Relaxed structures from a DFT study of Rh(MeCp)(chd) adsorbed on Rh(111) precovered with 1.3 (MeCp) per nm²

They can include metastable forms and reference structures, such as a clean host or a free molecule. Learned potentials proposed many of the starting structures, and made any amorphous part.

A slab (C24H29Rh101), relaxed in rev-vdW-DF2 with the first 50 atoms held:
154
Lattice="13.4753 0 0 -6.7377 11.67 0 0 0 30" pbc="T T F"
Rh 0 1.556 6
Rh 2.695 1.556 6
Rh 5.39 1.556 6
Rh 8.085 1.556 6
Rh 10.78 1.556 6
Rh -1.347 3.89 6
Rh 1.348 3.89 6
Rh 4.043 3.89 6
Rh 6.738 3.89 6
Rh 9.433 3.89 6
Rh -2.695 6.224 6
Rh 0 6.224 6
Rh 2.695 6.224 6
Rh 5.39 6.224 6
Rh 8.085 6.224 6
Rh -4.043 8.558 6
Rh -1.347 8.558 6
Rh 1.348 8.558 6
Rh 4.043 8.558 6
Rh 6.738 8.558 6
Rh -5.39 10.892 6
Rh -2.695 10.892 6
Rh 0 10.892 6
Rh 2.695 10.892 6
Rh 5.39 10.892 6
Rh 1.348 0.778 8.2
Rh 4.043 0.778 8.2
Rh 6.738 0.778 8.2
Rh 9.433 0.778 8.2
Rh 12.128 0.778 8.2
Rh 0 3.112 8.2
Rh 2.695 3.112 8.2
Rh 5.39 3.112 8.2
Rh 8.085 3.112 8.2
Rh 10.78 3.112 8.2
Rh -1.347 5.446 8.2
Rh 1.348 5.446 8.2
Rh 4.043 5.446 8.2
Rh 6.738 5.446 8.2
Rh 9.433 5.446 8.2
Rh -2.695 7.78 8.2
Rh 0 7.78 8.2
Rh 2.695 7.78 8.2
Rh 5.39 7.78 8.2
Rh 8.085 7.78 8.2
Rh -4.043 10.114 8.2
Rh -1.347 10.114 8.2
Rh 1.348 10.114 8.2
Rh 4.043 10.114 8.2
Rh 6.738 10.114 8.2
Rh 5.385 4.662 10.347
Rh 13.469 0.006 10.371
Rh 1.351 2.345 10.38
Rh 4.048 2.326 10.362
Rh 6.726 2.324 10.364
Rh 9.428 2.327 10.355
Rh -1.345 2.352 10.374
Rh -2.678 4.658 10.376
Rh 0.002 4.665 10.373
Rh 2.679 4.658 10.379
Rh 8.088 4.664 10.353
Rh -4.03 7.001 10.358
Rh -1.339 7.006 10.367
Rh 1.34 6.999 10.363
Rh 4.033 7.008 10.375
Rh 6.739 7.009 10.366
Rh -5.389 9.336 10.353
Rh -0.002 9.35 10.375
Rh 2.696 9.332 10.357
Rh 5.392 9.33 10.372
Rh -2.693 9.353 10.377
Rh -4.034 11.664 10.373
Rh -1.348 11.669 10.373
Rh 1.337 11.66 10.376
Rh 4.06 11.664 10.373
Rh -0.006 1.539 12.502
Rh 2.683 1.566 12.509
Rh 8.107 1.577 12.513
Rh 10.764 1.568 12.516
Rh 4.055 3.889 12.515
Rh 6.741 3.9 12.523
Rh 9.418 3.883 12.524
Rh -2.726 6.233 12.515
Rh 2.71 6.232 12.512
Rh 5.396 6.199 12.507
Rh 8.094 6.212 12.523
Rh -4.054 8.541 12.52
Rh -1.354 8.536 12.506
Rh 1.353 8.557 12.515
Rh -5.381 10.892 12.501
Rh 2.678 10.901 12.501
Rh 5.391 1.577 12.607
Rh 0.002 6.245 12.589
Rh 4.023 8.546 12.608
Rh 6.754 8.539 12.568
Rh 5.375 10.886 12.641
Rh -1.368 3.888 12.736
Rh 1.353 3.884 12.716
Rh -2.715 10.887 12.704
Rh 0.012 10.896 12.699
C 0.033 5.734 14.627
C 4.205 0.146 14.686
C 6.562 0.157 14.684
C 5.379 1.058 14.661
C 1.191 4.814 14.695
C -1.168 4.879 14.706
H 5.313 6.089 14.696
C -2.086 10.448 14.729
C 4.735 10.388 14.734
C -0.608 10.457 14.728
C -0.779 3.494 14.796
C 0.706 3.462 14.753
C 4.258 9.009 14.902
C 6.197 10.349 14.864
H 6.873 11.202 14.924
H 4.11 11.259 14.936
C 6.6 8.957 15.03
H 3.238 0.482 15.069
H 7.528 0.506 15.06
H 2.17 5.132 15.061
H -2.126 5.256 15.073
H -2.664 9.618 15.139
H -0.019 9.634 15.138
H 1.268 2.624 15.174
H 0.06 6.691 15.163
H 7.62 8.614 15.202
H 3.232 8.768 15.184
H 12.221 1.441 15.278
C 5.401 8.181 15.263
H 10.842 2.56 15.407
H 4.481 2.902 15.365
H 6.259 2.909 15.374
C 5.372 2.281 15.553
C 11.925 2.459 15.57
C 5.357 6.732 15.61
H 6.255 6.429 16.166
H 4.459 6.494 16.202
H 5.368 1.978 16.619
H -1.347 2.576 16.653
Rh 5.503 9.695 16.862
H 0.194 0.265 17.818
C 6.55 10.994 18.229
H 11.231 0.137 18.446
H -4.987 10.1 18.405
C 5.157 10.945 18.538
H 5.219 7.554 18.672
C 5.606 8.578 18.693
H 7.658 7.976 18.8
C 4.644 9.628 18.796
H 3.574 9.45 18.914
C 7.555 10.152 18.986
C 7.004 8.736 19.254
H -5.661 10.659 19.935
H 6.99 8.518 20.338

A slab (C24H29Rh101), relaxed in rev-vdW-DF2 with the first 50 atoms held:
154
Lattice="13.4753 0 0 -6.7377 11.67 0 0 0 30" pbc="T T F"
Rh 0 1.556 6
Rh 2.695 1.556 6
Rh 5.39 1.556 6
Rh 8.085 1.556 6
Rh 10.78 1.556 6
Rh -1.347 3.89 6
Rh 1.348 3.89 6
Rh 4.043 3.89 6
Rh 6.738 3.89 6
Rh 9.433 3.89 6
Rh -2.695 6.224 6
Rh 0 6.224 6
Rh 2.695 6.224 6
Rh 5.39 6.224 6
Rh 8.085 6.224 6
Rh -4.043 8.558 6
Rh -1.347 8.558 6
Rh 1.348 8.558 6
Rh 4.043 8.558 6
Rh 6.738 8.558 6
Rh -5.39 10.892 6
Rh -2.695 10.892 6
Rh 0 10.892 6
Rh 2.695 10.892 6
Rh 5.39 10.892 6
Rh 1.348 0.778 8.2
Rh 4.043 0.778 8.2
Rh 6.738 0.778 8.2
Rh 9.433 0.778 8.2
Rh 12.128 0.778 8.2
Rh 0 3.112 8.2
Rh 2.695 3.112 8.2
Rh 5.39 3.112 8.2
Rh 8.085 3.112 8.2
Rh 10.78 3.112 8.2
Rh -1.347 5.446 8.2
Rh 1.348 5.446 8.2
Rh 4.043 5.446 8.2
Rh 6.738 5.446 8.2
Rh 9.433 5.446 8.2
Rh -2.695 7.78 8.2
Rh 0 7.78 8.2
Rh 2.695 7.78 8.2
Rh 5.39 7.78 8.2
Rh 8.085 7.78 8.2
Rh -4.043 10.114 8.2
Rh -1.347 10.114 8.2
Rh 1.348 10.114 8.2
Rh 4.043 10.114 8.2
Rh 6.738 10.114 8.2
Rh 5.381 9.335 10.35
Rh 2.688 0.008 10.373
Rh 8.091 0.008 10.366
Rh 10.778 0.023 10.383
Rh 1.349 2.347 10.362
Rh 4.034 2.331 10.38
Rh 6.752 2.33 10.363
Rh 9.437 2.333 10.378
Rh 12.127 2.328 10.384
Rh -0.009 4.677 10.377
Rh 2.694 4.683 10.37
Rh 5.396 4.662 10.356
Rh 8.099 4.659 10.371
Rh 10.771 4.658 10.37
Rh -4.038 6.997 10.35
Rh -1.335 6.988 10.373
Rh 1.348 7 10.378
Rh 4.024 6.991 10.376
Rh 6.736 6.999 10.352
Rh -5.389 9.348 10.37
Rh -2.685 9.333 10.357
Rh 0.012 9.331 10.367
Rh 2.687 9.336 10.369
Rh -1.344 11.667 10.354
Rh 6.738 11.667 10.351
Rh -0.008 1.552 12.514
Rh 5.399 1.554 12.516
Rh -1.341 3.896 12.508
Rh 1.353 3.881 12.499
Rh 4.062 3.9 12.522
Rh 6.714 3.906 12.511
Rh -2.712 6.237 12.517
Rh 5.405 6.22 12.519
Rh 8.083 6.245 12.522
Rh -4.039 8.544 12.517
Rh 6.735 8.547 12.521
Rh -1.37 8.571 12.514
Rh 4.074 8.571 12.507
Rh -2.678 10.876 12.514
Rh -0.003 10.89 12.523
Rh 2.692 10.871 12.51
Rh 5.392 10.874 12.507
Rh 8.073 1.538 12.62
Rh 2.72 1.572 12.603
Rh 1.351 8.573 12.617
Rh -5.38 10.864 12.591
Rh 10.783 1.541 12.749
Rh 9.416 3.91 12.685
Rh -0.019 6.221 12.695
Rh 2.716 6.233 12.737
C 1.332 7.978 14.648
H 0.197 1.235 14.692
C 8.591 1.846 14.65
C 8.701 3.32 14.681
C 10.091 3.687 14.722
C 0.566 5.73 14.724
C 0.139 7.104 14.688
C 1.189 0.774 14.802
C 9.979 1.318 14.768
C 10.882 2.442 14.751
C 2.043 5.72 14.75
C 2.514 7.081 14.762
H 5.441 0.954 14.883
C -5.287 11.015 14.909
C 2.442 1.484 14.99
H 7.887 3.961 15.025
H -0.83 7.456 15.047
H 4.157 8.475 15.042
H 7.427 10.236 14.987
H 2.531 2.563 15.115
H 10.471 4.633 15.113
H -0.029 4.904 15.12
H 2.9 10.874 15.095
H 7.794 1.353 15.222
H 11.886 2.413 15.182
H 2.616 4.891 15.171
H 1.324 8.918 15.214
C 3.423 0.525 15.442
H 4.562 6.78 15.402
C -3.922 10.9 15.401
H 4.57 11.401 15.415
C 10.251 0.031 15.495
C 3.763 7.533 15.466
H -3.414 9.96 15.607
C 4.833 0.838 15.808
H 5.283 0.026 16.398
H 4.903 1.782 16.369
H 3.534 7.72 16.534
H 9.996 0.151 16.567
Rh 1.701 0.345 16.931
H -0.766 1.574 17.658
H 5.422 10.834 17.883
C -0.051 0.876 18.108
H 7.061 9.306 18.452
C 6.097 11.258 18.642
C 1.136 1.438 18.66
H 1.322 2.513 18.701
H -4.08 10.078 18.721
C -4.901 10.802 18.692
C 2.17 0.493 18.978
C 7.202 10.246 19.006
H 3.163 0.817 19.295
H 5.464 11.484 19.521
H 7.154 9.981 20.079

A slab (C24H29Rh101), relaxed in rev-vdW-DF2 with the first 50 atoms held:
154
Lattice="13.4753 0 0 -6.7377 11.67 0 0 0 30" pbc="T T F"
Rh 0 1.556 6
Rh 2.695 1.556 6
Rh 5.39 1.556 6
Rh 8.085 1.556 6
Rh 10.78 1.556 6
Rh -1.347 3.89 6
Rh 1.348 3.89 6
Rh 4.043 3.89 6
Rh 6.738 3.89 6
Rh 9.433 3.89 6
Rh -2.695 6.224 6
Rh 0 6.224 6
Rh 2.695 6.224 6
Rh 5.39 6.224 6
Rh 8.085 6.224 6
Rh -4.043 8.558 6
Rh -1.347 8.558 6
Rh 1.348 8.558 6
Rh 4.043 8.558 6
Rh 6.738 8.558 6
Rh -5.39 10.892 6
Rh -2.695 10.892 6
Rh 0 10.892 6
Rh 2.695 10.892 6
Rh 5.39 10.892 6
Rh 1.348 0.778 8.2
Rh 4.043 0.778 8.2
Rh 6.738 0.778 8.2
Rh 9.433 0.778 8.2
Rh 12.128 0.778 8.2
Rh 0 3.112 8.2
Rh 2.695 3.112 8.2
Rh 5.39 3.112 8.2
Rh 8.085 3.112 8.2
Rh 10.78 3.112 8.2
Rh -1.347 5.446 8.2
Rh 1.348 5.446 8.2
Rh 4.043 5.446 8.2
Rh 6.738 5.446 8.2
Rh 9.433 5.446 8.2
Rh -2.695 7.78 8.2
Rh 0 7.78 8.2
Rh 2.695 7.78 8.2
Rh 5.39 7.78 8.2
Rh 8.085 7.78 8.2
Rh -4.043 10.114 8.2
Rh -1.347 10.114 8.2
Rh 1.348 10.114 8.2
Rh 4.043 10.114 8.2
Rh 6.738 10.114 8.2
Rh 4.044 2.328 10.348
Rh 8.076 0.003 10.372
Rh -1.34 2.329 10.365
Rh 1.325 2.324 10.379
Rh 6.74 2.346 10.366
Rh 9.436 2.337 10.369
Rh -0.004 4.676 10.354
Rh 2.698 4.667 10.352
Rh 5.409 4.662 10.365
Rh 8.087 4.669 10.378
Rh 10.772 4.665 10.369
Rh -1.352 7.009 10.368
Rh 1.347 7.018 10.371
Rh 4.052 7 10.354
Rh 6.755 6.999 10.372
Rh 9.419 6.994 10.381
Rh -5.386 9.34 10.363
Rh -2.686 9.329 10.364
Rh 0.002 9.338 10.377
Rh 2.683 9.333 10.364
Rh 5.388 9.342 10.373
Rh -4.044 11.662 10.364
Rh -1.326 11.661 10.377
Rh 4.043 11.659 10.373
Rh 6.733 11.669 10.375
Rh 8.08 1.546 12.507
Rh 2.722 1.577 12.501
Rh 5.379 1.566 12.513
Rh 10.764 1.577 12.499
Rh -1.337 3.902 12.517
Rh 1.352 3.913 12.521
Rh 4.028 3.885 12.512
Rh -2.671 6.234 12.51
Rh 0.005 6.195 12.514
Rh 2.708 6.214 12.52
Rh 5.365 6.235 12.505
Rh 4.04 8.535 12.51
Rh 6.743 8.539 12.502
Rh -4.04 8.568 12.518
Rh -2.712 10.899 12.505
Rh 2.695 10.898 12.498
Rh 9.45 3.891 12.618
Rh -1.361 8.56 12.624
Rh -5.376 10.892 12.594
Rh 0.029 1.577 12.731
Rh 6.722 3.877 12.686
Rh 8.096 6.236 12.743
Rh 1.358 8.538 12.685
Rh -0.012 10.909 12.741
Rh 5.376 10.887 12.652
C 8.909 4.17 14.647
C 7.56 3.562 14.684
C 6.572 4.606 14.719
C 7.287 5.898 14.747
C 0.521 8.244 14.687
C -0.82 8.869 14.65
C 1.52 9.278 14.718
C 0.821 10.579 14.741
C 6.208 10.55 14.719
C -5.918 11.169 14.694
C 5.196 11.624 14.737
C 0.637 0.969 14.805
H 2.651 1.784 14.829
C 8.704 5.641 14.761
C -0.601 10.338 14.76
C 12.671 1.224 14.879
H 6.022 9.491 14.902
H 7.388 2.544 15.041
H 0.682 7.224 15.042
H 4.134 11.514 14.96
H 12.21 2.174 15.146
H 5.557 4.493 15.102
H -2.746 6.334 15.086
H 2.533 9.148 15.104
H -2.613 11.074 15.076
H 9.723 3.707 15.222
H 6.832 6.801 15.16
H -1.637 8.42 15.227
H -5.055 10.671 15.152
H 1.284 11.48 15.151
H 5.397 0.606 15.395
C 1.703 1.856 15.403
H 1.395 2.911 15.39
H -4.002 7.567 15.382
C 9.709 6.497 15.479
C -1.592 11.208 15.481
H 1.93 1.555 16.442
H 9.72 6.23 16.555
H -1.617 10.933 16.554
Rh 6.234 11.55 16.723
H 6.312 8.977 17.852
H 3.88 9.464 17.855
H 11.501 1.816 18.119
C 5.94 9.968 18.135
H 3.118 11.639 18.058
C 11.825 0.783 18.282
C 4.494 10.022 18.58
C 6.906 10.904 18.618
C -0.291 0.592 18.692
C 4.003 11.48 18.694
H -5.518 10.651 18.772
H 0.391 1.414 18.918
H 4.386 9.491 19.544
H 10.418 0.038 19.727

A slab (C24H29Rh101), relaxed in rev-vdW-DF2 with the first 50 atoms held:
154
Lattice="13.4753 0 0 -6.7377 11.67 0 0 0 30" pbc="T T F"
Rh 0 1.556 6
Rh 2.695 1.556 6
Rh 5.39 1.556 6
Rh 8.085 1.556 6
Rh 10.78 1.556 6
Rh -1.347 3.89 6
Rh 1.348 3.89 6
Rh 4.043 3.89 6
Rh 6.738 3.89 6
Rh 9.433 3.89 6
Rh -2.695 6.224 6
Rh 0 6.224 6
Rh 2.695 6.224 6
Rh 5.39 6.224 6
Rh 8.085 6.224 6
Rh -4.043 8.558 6
Rh -1.347 8.558 6
Rh 1.348 8.558 6
Rh 4.043 8.558 6
Rh 6.738 8.558 6
Rh -5.39 10.892 6
Rh -2.695 10.892 6
Rh 0 10.892 6
Rh 2.695 10.892 6
Rh 5.39 10.892 6
Rh 1.348 0.778 8.2
Rh 4.043 0.778 8.2
Rh 6.738 0.778 8.2
Rh 9.433 0.778 8.2
Rh 12.128 0.778 8.2
Rh 0 3.112 8.2
Rh 2.695 3.112 8.2
Rh 5.39 3.112 8.2
Rh 8.085 3.112 8.2
Rh 10.78 3.112 8.2
Rh -1.347 5.446 8.2
Rh 1.348 5.446 8.2
Rh 4.043 5.446 8.2
Rh 6.738 5.446 8.2
Rh 9.433 5.446 8.2
Rh -2.695 7.78 8.2
Rh 0 7.78 8.2
Rh 2.695 7.78 8.2
Rh 5.39 7.78 8.2
Rh 8.085 7.78 8.2
Rh -4.043 10.114 8.2
Rh -1.347 10.114 8.2
Rh 1.348 10.114 8.2
Rh 4.043 10.114 8.2
Rh 6.738 10.114 8.2
Rh 0.003 0 10.349
Rh 2.706 0.001 10.371
Rh 8.086 0.01 10.353
Rh 10.777 -0.001 10.353
Rh -1.349 2.34 10.35
Rh 1.36 2.339 10.373
Rh 4.038 2.34 10.359
Rh 6.728 2.345 10.386
Rh 9.429 2.35 10.372
Rh -0.003 4.682 10.374
Rh 2.696 4.679 10.366
Rh 5.408 4.658 10.379
Rh 8.084 4.666 10.379
Rh 10.769 4.664 10.369
Rh -1.344 6.99 10.371
Rh 1.345 7.001 10.377
Rh 4.037 6.994 10.371
Rh 6.744 6.99 10.367
Rh 9.427 6.991 10.365
Rh -5.389 9.336 10.352
Rh -2.687 9.338 10.381
Rh 0.012 9.325 10.368
Rh 2.676 9.323 10.38
Rh 5.383 9.326 10.356
Rh -1.343 11.668 10.358
Rh -0.022 1.548 12.516
Rh 8.085 1.525 12.512
Rh 10.795 1.541 12.518
Rh 5.392 1.558 12.52
Rh -1.349 3.866 12.516
Rh 1.34 3.868 12.511
Rh 4.032 3.897 12.509
Rh -2.687 6.229 12.505
Rh 5.375 6.238 12.508
Rh -4.053 8.554 12.517
Rh -1.364 8.567 12.508
Rh 4.07 8.581 12.509
Rh 6.738 8.566 12.523
Rh -5.419 10.885 12.52
Rh 0.02 10.896 12.509
Rh 2.698 10.911 12.522
Rh 5.389 10.894 12.524
Rh 2.665 1.554 12.601
Rh 2.704 6.222 12.615
Rh 8.074 6.242 12.628
Rh -2.693 10.866 12.585
Rh 9.454 3.886 12.679
Rh -0.013 6.209 12.693
Rh 1.365 8.574 12.737
Rh 6.725 3.889 12.751
C 2.166 6.502 14.647
H 5.021 1.501 14.708
C 7.45 3.349 14.748
C 8.925 3.398 14.716
C 9.312 4.782 14.682
C 8.099 5.627 14.655
C 0.807 5.916 14.687
C -0.161 6.981 14.72
C 0.578 8.259 14.748
C 4.113 0.891 14.818
C 6.941 4.697 14.771
C 1.991 7.975 14.759
C 2.749 1.401 14.902
H -4.702 8.858 14.896
H 2.485 2.455 15.011
H 10.277 5.154 15.033
H 4.027 8.682 15.043
C -2.662 11.125 15.024
H 9.545 2.586 15.098
H 0.616 4.905 15.054
H 5.315 6.079 15.122
H -1.176 6.889 15.11
H -1.79 10.478 15.107
H 6.921 2.494 15.176
H 2.968 6.024 15.223
H 8.08 6.561 15.231
H 0.152 9.172 15.169
C 1.929 0.3 15.355
H 4.895 4.368 15.406
H 2.771 9.894 15.394
C 5.698 5.116 15.504
C 3.012 8.824 15.462
C -4.003 10.793 15.475
H 0.862 0.356 15.562
C -4.473 9.422 15.827
H -3.701 8.864 16.377
H -5.394 9.458 16.428
H 3.054 8.536 16.531
H 5.929 5.25 16.579
Rh 3.56 0.547 16.944
H 5.862 2.066 17.64
C 5.2 1.34 18.125
H -0.098 11.425 18.099
H 3.658 2.882 18.535
C 3.945 1.83 18.592
H -1.616 9.79 18.715
C 5.888 0.167 18.791
C -3.272 11.146 18.791
H -4.023 10.352 18.85
C 2.995 0.818 18.958
H 1.965 1.068 19.217
C -1.868 10.75 19.193
H 6.45 0.525 19.674
H -1.837 10.565 20.283

A slab (C24H29Rh101), relaxed in rev-vdW-DF2 with the first 50 atoms held:
154
Lattice="13.4753 0 0 -6.7377 11.67 0 0 0 30" pbc="T T F"
Rh 0 1.556 6
Rh 2.695 1.556 6
Rh 5.39 1.556 6
Rh 8.085 1.556 6
Rh 10.78 1.556 6
Rh -1.347 3.89 6
Rh 1.348 3.89 6
Rh 4.043 3.89 6
Rh 6.738 3.89 6
Rh 9.433 3.89 6
Rh -2.695 6.224 6
Rh 0 6.224 6
Rh 2.695 6.224 6
Rh 5.39 6.224 6
Rh 8.085 6.224 6
Rh -4.043 8.558 6
Rh -1.347 8.558 6
Rh 1.348 8.558 6
Rh 4.043 8.558 6
Rh 6.738 8.558 6
Rh -5.39 10.892 6
Rh -2.695 10.892 6
Rh 0 10.892 6
Rh 2.695 10.892 6
Rh 5.39 10.892 6
Rh 1.348 0.778 8.2
Rh 4.043 0.778 8.2
Rh 6.738 0.778 8.2
Rh 9.433 0.778 8.2
Rh 12.128 0.778 8.2
Rh 0 3.112 8.2
Rh 2.695 3.112 8.2
Rh 5.39 3.112 8.2
Rh 8.085 3.112 8.2
Rh 10.78 3.112 8.2
Rh -1.347 5.446 8.2
Rh 1.348 5.446 8.2
Rh 4.043 5.446 8.2
Rh 6.738 5.446 8.2
Rh 9.433 5.446 8.2
Rh -2.695 7.78 8.2
Rh 0 7.78 8.2
Rh 2.695 7.78 8.2
Rh 5.39 7.78 8.2
Rh 8.085 7.78 8.2
Rh -4.043 10.114 8.2
Rh -1.347 10.114 8.2
Rh 1.348 10.114 8.2
Rh 4.043 10.114 8.2
Rh 6.738 10.114 8.2
Rh 2.696 0.002 10.352
Rh 5.398 -0.001 10.354
Rh 8.092 0.008 10.368
Rh 10.777 0.02 10.383
Rh 13.471 0.003 10.35
Rh 1.343 2.347 10.362
Rh 4.046 2.339 10.359
Rh 6.75 2.33 10.368
Rh 9.435 2.334 10.379
Rh 12.115 2.335 10.376
Rh -0.009 4.677 10.383
Rh 2.691 4.682 10.373
Rh 5.395 4.664 10.36
Rh 8.099 4.658 10.374
Rh 10.772 4.658 10.372
Rh -4.039 6.996 10.353
Rh -1.336 6.989 10.374
Rh 1.348 7 10.377
Rh 4.023 6.992 10.378
Rh 6.735 6.998 10.357
Rh -5.39 9.335 10.351
Rh -2.683 9.331 10.359
Rh 0.012 9.331 10.368
Rh 2.687 9.336 10.371
Rh 5.38 9.336 10.355
Rh 0.016 1.539 12.522
Rh 2.696 1.551 12.527
Rh 5.38 1.552 12.526
Rh -1.337 3.89 12.511
Rh 1.354 3.853 12.515
Rh 4.055 3.881 12.522
Rh 6.713 3.904 12.515
Rh -2.712 6.242 12.519
Rh 5.405 6.22 12.521
Rh 8.083 6.248 12.525
Rh -4.048 8.563 12.522
Rh -1.376 8.574 12.516
Rh 4.079 8.572 12.51
Rh 6.746 8.561 12.524
Rh -5.385 10.89 12.525
Rh -2.704 10.891 12.516
Rh -0.007 10.893 12.525
Rh 2.698 10.87 12.512
Rh 5.415 10.887 12.521
Rh 8.073 1.543 12.615
Rh 1.36 8.57 12.616
Rh 10.787 1.539 12.732
Rh 9.422 3.911 12.686
Rh -0.019 6.223 12.688
Rh 2.714 6.223 12.725
C 8.587 1.851 14.65
C 1.376 7.969 14.646
C 10.889 2.404 14.748
C 8.723 3.321 14.688
C 10.119 3.663 14.723
C 0.543 5.749 14.721
C 2.018 5.692 14.742
C 0.158 7.135 14.687
C 9.964 1.3 14.763
C 2.531 7.037 14.758
H -0.353 10.501 14.875
H 4.332 0.287 14.982
H 7.924 3.975 15.045
H -0.795 7.527 15.049
H 2.867 10.849 15.036
H 10.513 4.601 15.12
H 2.562 4.834 15.144
H -0.073 4.941 15.121
H 4.205 8.393 15.05
H -4.911 10.63 15.105
H 7.774 1.365 15.204
H 11.901 2.344 15.157
H 1.402 8.906 15.216
H -3.442 8.223 15.285
H 4.575 6.684 15.391
H 4.536 11.366 15.403
C 3.792 7.453 15.463
C 3.48 11.666 15.464
C -0.634 11.033 15.799
C 4.973 0.24 15.878
H 5.527 2.307 16.144
H 7.302 9.884 16.101
C -5.216 10.432 16.149
C -3.408 8.549 16.327
H 9.932 0.092 16.53
H 3.571 7.632 16.532
H -5.395 11.4 16.64
C 5.016 1.502 16.711
H 3.985 1.856 16.873
C -4.186 9.631 16.876
Rh -2.036 10.179 17.115
C -0.008 10.761 17.06
H 0.789 10.021 17.167
H -1.921 7.154 17.272
C -2.616 7.985 17.368
C 5.719 1.226 18.054
H 6.625 1.853 18.161
C -0.635 11.431 18.165
C -3.864 9.728 18.267
C -2.867 8.733 18.561
H 5.062 1.491 18.896
H -4.31 10.424 18.974
H -0.342 11.098 19.166
H -2.418 8.551 19.535
